Simulation summary

Q: What does PBEsol on r²SCAN geometries give for Ti on Al's site (2.3 Å into the amorphous Al2O3 from the electrode's outer plane; nearest its centre are Ti at 0.0 Å, O at 1.9 Å and O at 2.0 Å) in a stack of Mo(110)/a-Al2O3/Mo(110) (+6.2 O/nm²) (remark: atoms' shifts narrowly missed their lab check; one small model of the interface; the stack has a lower, rebuilt form; includes a wider rearrangement of the stack; atoms move off their sites)?
A: The initial-state shift in the 3d binding energy of one molybdenum atom caused by the defect centered 3.0 Å away is -0.19 eV, the initial-state shift in the 3d binding energy of one molybdenum atom caused by the defect centered 3.1 Å away is -0.14 eV, the initial-state shift in the 1s binding energy of one oxygen atom caused by the defect centered 3.2 Å away is -0.02 eV, the initial-state ΔBE(Al 2p) due to the defect (avg. of 2 atoms, lower ΔBE of 2 site types 3.2 Å from defect center) is 0.03 eV, the defect-induced Al 2p core-level binding energy shift (initial-state approximation, single atom at 3.2 Å from the defect centre, higher-valued of 2 groups there) is 0.17 eV and the initial-state shift in the 1s binding energy of one oxygen atom caused by the defect centered 3.3 Å away is 1.16 eV.